First-principles data

Crystal  Space group  System  Functional  Result  observed
tetragonal AlSnN$_{2}$Br  No. 119  (100) surface, 3.7 Å thick film  DFT-PBEsol  nearest-neighbor distance averaged over all atoms 1.947 angstrom; extent of the slab's atomic coordinates along the surface normal 5.371 angstrom; smallest interatomic separation 1.750 angstrom  -
rhombohedral Sb$_{2}$Se$_{2}$Te  No. 160  chlorine replacing tellurium, biaxial ε$_{∥}$ = +2% on (0001), doping level 1/7  MACE-MPA-0+D3(BJ) (machine-learned potential)  energy of substitution -0.79 eV  -
monoclinic AgCu$_{2}$Sn  No. 11  (010) surface, 8.7 Å thick film  DFT (LDA)  surface energy γ 1.04 J m-2  -
orthorhombic HfZrTi$_{2}$N$_{2}$  No. 65  neutral vacant hafnium site, supercell size: 24 atoms  DFT (r2SCAN)  N(E) within ~0.4 eV of E$_{F}$ 0.552 states/eV per atom  -
tetragonal Ge$_{2}$CO$_{2}$  No. 119  biaxially strained by -0.5% in the ordered crystal's own (001) plane  PBE0@PBE  calculated widest gap in the density of states around E$_{F}$ 3.483 eV; calculated energy of the lowest unoccupied state relative to the highest occupied state 3.483 eV  -
hexagonal InScO$_{3}$  No. 194  neutral scandium self-interstitial, supercell size: 30 atoms  hybrid DFT (HSE06)  calculated widest gap in the density of states around E$_{F}$ 1.816 eV; calculated energy of the lowest unoccupied state relative to the highest occupied state 0.000 eV  -
wurtzite SiGe  P63mc  As substituting for Ge, 1 in 24  DFT (LDA)  calculated energy of the lowest unoccupied state relative to the highest occupied state 0.000 eV; calculated widest gap in the density of states around E$_{F}$ 0.232 eV  Si0.5Ge0.5 (alloy, amorphous): optical gap = 1.45 eV (film, hydrogenated a-Si,Ge:H, about 50 at.% Ge, glow discharge, Tauc plot)
orthorhombic Ta$_{2}$NbC$_{3}$  No. 71  (001) surface, 9.4 Å thick film  DFT-PBEsol  surface energy γ 3.68 J m-2  -